[PW6B95-D3(BJ)//ωB97X-D3(BJ)] reactant complex of the gas-phase reaction Hf(CH3O)(MeCp)2(CH3) + cyclo[OSiH2OSiH2OSiH2] → Hf(OSiH2OSiH2OSiH2OCH3)(MeCp)2(CH3), singlet; second reactant: a molecular model of a siloxane ring of three Si; surface modeled: silica (remark: not checked against measurements): ΔH_298 with respect to the isolated reactants = -35.6 kJ mol⁻¹
[r2SCAN + T-matrix and Boltzmann transport] baddeleyite (zirconia), H_O center, threefold O site, charge -1, no free-carrier scattering, averaged over directions (remark: this method missed its lab check on dopants that give free carriers; the defect's scattering is probably a little low; the change in the bonds probably reaches beyond the atoms calculated; the host's anharmonic force constants fit less well than usual; sensitive to a small gap between the defect's levels): κ_L at room temperature with 1 × 10¹⁷ defects/cm³ = 10.8 W/m·K, κ_lat(300 K) at a defect concentration of 1×10¹⁸ cm⁻³ = 10.7 W/m·K, 300 K lattice thermal conductivity at a defect density of 1E19 cm-3 = 10.6 W/m·K, k_ph (300 K, defect conc. 1e20 cm⁻³) = 9.20 W/m·K, k_L (300 K, defect conc. 1e21 cm⁻³) = 5.45 W/m·K
[TASK] interstitial H near the interface of HfSiO4 on Si(001), 7.9 Å into the Si from interface 2, the lower (001) face of Si against HfSiO4, bonded to 2 Si at charge +1, bonded to 1 Si at charge -1 (remark: one site in one model; the same calculation in HSE06 missed its lab check): effective electron correlation energy, U_eff, of the defect in charge state 0 = 0.00 eV
[r2SCAN-D4//ωB97X-D3(BJ)] reaction CuCl(NH3)(g) + e⁻ → Cu(NH3)⁻(g, weakly bound fragment complex) + Cl(g) (remark: not checked against measurements): 0 K thermochemical limit for the reaction = 4.23 eV
[HSE06 ΔSCF] GaN with SiO2 films on its polar faces, N atom (bonded to 1 Si at 1.69 Å and 3 Ga at 1.98 to 2.04 Å; bonded to the added Si; 1.5 Å into the GaN from the interface at the Ga face (0001) of GaN) at a Ga dangling bond (backed by three N) with Si in place of the Ga (charge +2; 1.3 Å into the GaN from the interface at the Ga face (0001) of GaN) in a stack (remark: atoms' shifts narrowly missed their lab check; one small model of the interface): E_B(N 1s) − ⟨E_B⟩(N 1s inside defect-free GaN) = 1.50 eV
[TASK] an Al vacancy near the interface of Al2O3 on Al0.25Ga0.75N(0001), 6.0 Å into the Al0.25Ga0.75N from interface 1, the Ga face, (0001), of Al0.25Ga0.75N against Al2O3, at a site bonded to 4 N (remark: one site in one model; a broken-symmetry spin state; the same calculation in HSE06 missed its lab check): effective electron correlation energy, U_eff, of the defect in charge state 0 = 0.86 eV
[r2SCAN ΔSCF] amorphous Ga2O3, O atom (of a hydroxyl; neighbours Ga at 1.96 Å (which has 5 O), Ga at 1.97 Å (6 O), Ga at 2.33 Å (5 O); H at 0.966 Å; 0.97 Å from the defect) at interstitial H (charge -1; as a hydroxyl; nearest metals Ga at 2.5 Å, Ga at 2.6 Å, Ga at 2.9 Å, Ga at 3.2 Å and Ga at 3.2 Å) (remark: a learned potential made the glass; it may ionize in a larger cell; metals trap two of the electrons; without the cell's charged background, about 0.2 eV higher per unit of positive charge): O 1s BE shift vs. mean O BE of the defect-free film = 1.06 eV
[PBEsol on r2SCAN geometries] NiSi2 (nickel disilicide) in #225, vacancy-mediated migration of gold, on Si's site, paired with a vacancy of Si (remark: not checked against measurements; activation energies built on it missed their lab check): E_m (3D) = 1.34 eV, peak energy of the highest impurity–vacancy exchange step, measured from the most strongly bound impurity–vacancy pair = 1.34 eV
[TASK] O vacancy with added 2 H near the interface of amorphous HfO2 on amorphous SiO2 (model 2), 0.3 Å into the amorphous HfO2 from interface 1 (remark: one site in one model; includes a wider rearrangement of the stack; its depth differs with its charge; the same calculation in HSE06 missed its lab check): E(+2/0) − E_V, with E_V of amorphous HfO2 = 2.75 eV
[PBEsol ΔSCF on HSE06 geometries] amorphous Al2O3/amorphous InGaZnO4 heterostructure, O atom (bonded to 1 W at 1.78 Å and 2 Zn at 2.07 to 2.30 Å; bonded to the added W; 5.3 Å into the amorphous InGaZnO4 from the interface) at W on Ga's site with added H (charge +4; 6.7 Å into the amorphous InGaZnO4 from the interface) in a stack (remark: atoms' shifts narrowly missed their lab check; one small model of the interface; includes a wider rearrangement of the stack): O 1s binding energy shift relative to the average inside the defect-free amorphous InGaZnO4 = 1.18 eV, initial-state contribution to the O 1s core-level shift relative to the mean line position inside defect-free amorphous InGaZnO4 = 1.30 eV, core-hole screening part of the oxygen 1s XPS peak shift from the mean position inside the defect-free amorphous InGaZnO4 layer = -0.12 eV
[r2SCAN] Zn solute atom at the Σ9 (114) symmetric tilt grain boundary about the [1-10] axis in body-centred cubic W, substituting for W 1.3 Å from the boundary plane, one solute atom per 0.85 nm² (remark: this method missed its lab check): segregation energy ΔE_seg from a bulk W substitutional site (negative if bound) = -0.50 eV
[rev-vdW-DF2] bare hexagonal La2O3(0001), ordered monolayer of the alcohol C10H5F17O (R-OH → RO* + H*, R = 1H,1H,2H,2H-perfluorodecyl, H* on a surface anion), 2.99 molecules per nm², 2 per cell (remark: includes a rearrangement of the surface): total number of gauche linkages in the tails = 0 per cell, mean count of surface attachment bonds = 3.5 per molecule, average O–La bond length (molecule–surface) = 2.66 Å, molecule–substrate bond length d(F–La) = 3.03 Å
[binary-encounter-Bethe (BEB) theory on G0W0 levels//ωB97X-D3(BJ)] gaseous Sn(SiH3)4, name: tetrakis(silyl)tin (remark: not checked against measurements): total ionisation cross section σ_ion for 10 eV electrons = 0.257 Å², total ionisation cross section σ_ion for 12 eV electrons = 1.65 Å², total ionisation cross section σ_ion for 15 eV electrons = 5.52 Å², total ionisation cross section σ_ion for 20 eV electrons = 12.0 Å², total ionisation cross section σ_ion for 30 eV electrons = 19.8 Å², total ionisation cross section σ_ion for 50 eV electrons = 23.7 Å²
[binary-encounter-Bethe (BEB) theory on G0W0 levels//ωB97X-D3(BJ)] gaseous IrMeCl3, name: trichloro(methyl)iridium (remark: not checked against measurements): total ionisation cross section σ_ion for 10 eV electrons = 0.0915 Å², total ionisation cross section σ_ion for 12 eV electrons = 0.725 Å², total ionisation cross section σ_ion for 15 eV electrons = 3.14 Å², total ionisation cross section σ_ion for 20 eV electrons = 7.94 Å², total ionisation cross section σ_ion for 30 eV electrons = 14.2 Å², total ionisation cross section σ_ion for 50 eV electrons = 19.0 Å²
[ωB97M-V//ωB97X-D3(BJ)] gas-phase oxidative addition TaHCp2 + H2O → TaH2Cp2(OH) (remark: this method missed its lab check on activation energies; strong spin-orbit coupling is left out): enthalpy barrier at 298 K with respect to the free reactants on the singlet potential energy surface = 12.9 kJ mol⁻¹
[r2SCAN] ZnO (zinc oxide) in #186, wurtzite structure, in compression along [2-1-10], other stresses relaxed (remark: past the first instability in r2SCAN): lateral strain ε_lat parallel to [0001] at 26% axial shortening = 5.0 %, lateral strain ε_lat parallel to [0001] at 28% axial shortening = 5.3 %, lateral strain ε_lat parallel to [0001] at 30% axial shortening = 5.6 %
[optB88-vdW//rev-vdW-DF2] the reaction BH3* + F* → BH2* + HF* on Mo(321) precovered with 10.8 F per nm², 1.11 nm² cell (remark: the same calculation in rev-vdW-DF2 missed its lab check on clean surfaces' barriers; the layer rearranges into a higher form than its reference, and a lower one may exist): E_act vs. separately adsorbed reactants = 1.36 eV
[r2SCAN] W2C (ditungsten carbide) in #162, Be solute, rich limits set by the pure elements or spontaneous vacancies, ignoring other compounds (remark: not checked against measurements): W-rich equilibrium activation enthalpy of interstitial diffusion, with its most stable site as the zero of energy = 3.08 eV, C-rich equilibrium activation enthalpy of interstitial diffusion, with its most stable site as the zero of energy = 3.12 eV
[optB88-vdW//rev-vdW-DF2] the reaction Cu(hfac)(cod)* → Cu(cyclo[CCH2CH2CHCHCH2CH2CH])(hfac)* + H* on Al-terminated θ-CuAl2(001), cod: 1,5-cyclooctadiene, hfac: hexafluoroacetylacetonate (remark: the same calculation in rev-vdW-DF2 missed its lab check; a lower path, on which other bonds change too, may exist; it probably has a faster way to split): transition-state energy relative to the gas-phase reactant = -1.94 eV
[r2SCAN with semicore states] a-InZnO (In:Zn = 1:5), O atom (bonded to 1 In and 3 Zn at 1.98 to 2.28 Å), defect-free, quenched sample 6 (remark: such values missed their lab check; a learned potential made the glass; the sign means little, as η is near 1): nuclear quadrupole coupling constant C_Q of ¹⁷O = 2.74 MHz
[rev-vdW-DF2] an adlayer of C2H5 on Al-terminated NiAl(100), 1.0 nm² cell: work function at a coverage of 8.0 per nm² = 3.94 eV, average net Bader charge on each adsorbate at 8.0 nm^-2 = -0.72 e, work function at a coverage of 9.0 per nm² = 4.00 eV, average net Bader charge on each adsorbate at 9.0 nm^-2 = -0.71 e
[r2SCAN] monoclinic HfO2 in P21/c, Al on Hf's site next to Nb on Hf's site, charge 0 (remark: such values missed their lab check, which had only other elements): initial-state Hf 4f core-level shift ΔE_B with respect to the perfect crystal for the atom at 3.1 Å from the defect centre = 0.25 eV, initial-state Hf 4f core-level shift ΔE_B with respect to the perfect crystal for the atom at 4.3 Å from the defect centre = -0.13 eV
[r2SCAN+rVV10] polar orthorhombic Hf0.5Zr0.5O2 (space group Pca2_1) with 6.25% of the cations replaced by Ca and 12.5% by Ta, stress-free, one quasi-random Hf13Zr13Ta4Ca2O64 cell, single domain, axis 1 the long one and 3 along the polarization as counted from fluorite: clamped-ion piezoelectric constant e33 = 0.62 C m⁻², ion-relaxation contribution to e33 = -2.29 C m⁻², unrelaxed-ion elastic constant C33 = 438 GPa
[DD-PBE0] interstitial O in amorphous Ga-Zn oxide (Ga:Zn = 1:1), Fermi level at the conduction band minimum, against ½O2 (remark: a learned potential made the glass; not checked against measurements, and a related check on crystals missed): standard deviation of the formation energy over sites, charge state 0 = 0.20 eV, standard deviation of the formation energy over sites, charge state -2 = 0.46 eV